tetragonal Ca₂Pt₄InSn₃ (space group P4̄m2) by r2SCAN => avg. Bader vol. (Ca) 14.9 Å^3, avg. Bader vol. (Pt) 27.5 Å^3, avg. Bader vol. (In) 19.6 Å^3, avg. Bader vol. (Sn) 21.1 Å^3
rhombohedral Ba₃Cr₂S₆ (space group R3̄c) by r2SCAN => elastic modulus c11 108 GPa, elastic modulus c12 38.0 GPa, elastic modulus c13 29.1 GPa, elastic modulus c33 116 GPa, elastic modulus c44 27.6 GPa, elastic modulus c14 5.0 GPa